DFT results

DFT-PBE predicts that GeSi7C8 [P3m1] (under +0.75% shear between [1-100] and [0001]) has a computed band gap of 1.96 eV.